With r2SCAN+rVV10 with HSE06 band edges, we obtain for Sn on Ag's site in Ag2SnTe2Se (space group Cmc21) (in the growth that favours it most) (remark: further charges may be stable) a defect formation energy E^f for a mid-gap Fermi level of 0.84 eV.